Computed values

- Pr₂H₂SeS (P3̄m1): r2SCAN meta-GGA (remark: 4f levels left out) distance to the convex hull 1 meV atom⁻¹, density ρ 5.98 g/cm³